Simulation summary

We ran transition-state theory on r²SCAN+rVV10 on the reaction Si-H* + GaMe3 → Si-GaMe2* + CH4 (ligand exchange on a hydrogen-ended surface) on silicon (100)-(2×1) surface, dimer dangling bonds each saturated by one H (slab model with a 1.18 nm² lateral cell) (remark: not checked against measurements) and found that its log10 of the rate constant of crossing the barrier in s⁻¹ (from the adsorbed state, 300 °C) is 3.4 and its log10 of the rate constant of crossing the barrier in s⁻¹ (from the adsorbed state, 400 °C) is 4.7.
When the reaction O-SiH2I* + H2O → O-SiH2(OH)* + HI (co-reactant's ligand exchange; following O-H* + SiH2I2 → O-SiH2I* + HI; the grafted Si is bonded to one O of the surface) on OH-terminated amorphous SiO2 (4.1 OH/nm²) (slab model with a 1.45 nm² lateral cell) is calculated with transition-state theory on rev-vdW-DF2//r²SCAN+rVV10 (remark: r2SCAN+rVV10 missed its lab check on barriers; one patch of a glass that a learned potential made), the log10 of the rate constant of crossing the barrier in s⁻¹ (from the adsorbed state, 300 °C) is 5.4 and the log10 of the rate constant of crossing the barrier in s⁻¹ (from the adsorbed state, 400 °C) is 6.2.
When the reaction H* + H* → H2(g) (recombinative desorption) at two bonded surface atoms (Si-H and Ge-H) on hydrogen-terminated Si(110) surface (slab model with a 1.25 nm² lateral cell) is calculated with transition-state theory on RPBE//r²SCAN+rVV10 (remark: r2SCAN+rVV10 missed its lab check on barriers; a higher saddle may lie on the way; other bonds change too; the surface rearranged as it relaxed), the log10 of the rate constant of crossing the barrier in s⁻¹ (400 °C) is -2.6, the log10 of the rate constant of crossing the barrier in s⁻¹ (600 °C) is 1.2, the log10 of the rate constant of crossing the barrier in s⁻¹ (800 °C) is 3.5 and the log10 of the rate constant of crossing the barrier in s⁻¹ (1000 °C) is 5.1.